Calculated properties

compound & space group & system & theory & result & experimental value \\
\hline
Ti6In2N & P4/mmm, no. 123 & (112) face & r2SCAN meta-GGA & surface energy σ 1.74 J m-2 & - \\
Bi3O2S3 & I4/mmm & - & G₀W₀@r2SCAN (with r2SCAN's spin-orbit coupling added) & computed lowest direct energy gap at the G0W0 level including spin–orbit interaction 0.55 eV; computed ΔEg (direct minus fundamental, SOC-corrected G0W0) 0.00 eV & - \\
Na7Sr8Mn8CuH48 & Imm2, no. 44 & - & HSE06 hybrid DFT & computed bandgap energy 2.56 eV & - \\
La4Au2O & Fd-3m, no. 227 & - & r2SCAN+rVV10 & V/N 25.3 Å³/atom & - \\
Sr23Hf4TiO32 & Cmmm, no. 65 & - & r2SCAN0 & V/N 16.9 Å³/atom & - \\
Th2ZnGa3 & Fmmm & - & GGA-PBEsol & K0 101 GPa & - \\
β-GaN & - & Ar_i & r2SCAN, against HSE06's band edges & donor ionization energy 0.81 eV; ionisation energy of the defect's deepest level with respect to the closer band edge 1.48 eV & - \\
ZnMoTeO6 & P2_12_12, no. 18 & - & r2SCAN+D4 & density ρ 5.38 g/cc; decomposition energy ΔEd (compound minus competing phases) 7 meV atom⁻¹ & density 5.3 g/cm³ (orthorhombic, directly measured, not from cell) \\